Simulation summary

Br-doped Al at 900 K
functional: DFT (r2SCAN)
free energy change per solute atom on segregation from the bulk to grain boundaries: -1.58 eV
GB segregation energy at the energetically preferred site: -1.93 eV
volume change per solute atom: 12.8 Å3

junction between GaAsSb (75% Sb) and AlAs grown on In$_{0.297}$Ga$_{0.703}$As(110)
functional: HSE06 + spin-orbit coupling
E$_c$(second layer) - E$_c$(first layer): 0.0697 eV
E$_v$(first layer) - E$_v$(second layer): 1.37 eV
calculated bandgap of the first layer: 0.465 eV
calculated bandgap of the second layer: 1.90 eV

Mn$_3$Ta$_3$N [I4$_1$md], partner: MgO(001)
functional: r2SCAN+rVV10
work of adhesion to the MgO(001) surface from r2SCAN with the rVV10 van der Waals correction: 0.97 J m-2

orthorhombic CrB (111) on hexagonal AlN (10$\bar{1}$0)
functional: r2SCAN+rVV10 with HSE06 band edges
remark: this method failed a lab check: a barrier's change between two metals on one substrate
E$_c$ − E$_F$ at the interface: 2.53 eV
E$_F$ − E$_v$ at the interface: 3.12 eV

β-PbF$_2$ (111)/SnSe (100) [Pnma]
functional: r2SCAN+rVV10 with HSE06 band edges
E$_v$(film) - E$_v$(substrate): -3.02 eV
E$_c$(film) - E$_c$(substrate): 1.42 eV

HfC on BeTe(110)
functional: r2SCAN with HSE06 band edges
remark: this method failed a lab check: a barrier's change between two contacts on one III–V crystal; this method failed a lab check: a barrier's change between two nitrides or other such compounds on Si or Ge
E$_c$ − E$_F$ at the interface: 1.43 eV
E$_F$ − E$_v$ at the interface: 0.981 eV

orthorhombic Si$_2$N$_2$O (010) with a cubic Si (111) overlayer
functional: r2SCAN+rVV10
interface separation energy: 2.44 J m-2
smallest cross-interface atomic separation: 1.77 Å
interfacial dipole: -0.267 eV

pyrite-type SiN$_2$
functional: DFT (r2SCAN)
ΔH$_f$: -0.63 eV per atom

trigonal CaMg$_2$As$_2$ (0001) with a trigonal SrMg$_2$As$_2$ (0001) overlayer, fit 2
functional: r2SCAN+rVV10
interface separation energy: 1.63 J m-2
smallest cross-interface atomic separation: 2.71 Å
interfacial dipole: -0.0524 eV

cubic NaCl (110)/cubic BeS (110)
functional: r2SCAN+rVV10 with HSE06 band edges
E$_v$(film) - E$_v$(substrate): -1.33 eV
E$_c$(film) - E$_c$(substrate): 1.27 eV

Pm-3n V3Sn(110) on Fd-3m C(110), fit 2
functional: r2SCAN+rVV10
remark: this method failed a lab check: work of separation
interface separation energy: 6.01 J m-2

L10 MnPt (001) with a fcc Cu (100) overlayer
functional: r2SCAN+rVV10
interface separation energy: 3.50 J m-2
smallest cross-interface atomic separation: 2.45 Å
contact potential difference (CPD): -0.573 eV

Zr$_3$SiB$_5$ [P$\bar{6}$2m]
functional: DFT (r2SCAN)
remark: the crystal is unstable
energy released on reaction with solid magnesium: 1.56 eV per Mg atom

I4/mmm In(001) on Fm-3m Rb2PtCl6(100), fit 3
functional: r2SCAN+rVV10
smallest cross-interface atomic separation: 3.06 Å
interfacial dipole: -0.00834 eV

hexagonal AlN (10$\bar{1}$0) with a cubic BP (100) overlayer, fit 3
functional: r2SCAN+rVV10
smallest cross-interface atomic separation: 1.70 Å

cubic Li$_3$Sb (111) with a cubic VH$_2$ (111) overlayer
functional: r2SCAN+rVV10
remark: this method failed a lab check: work of separation
interface separation energy: 0.751 J m-2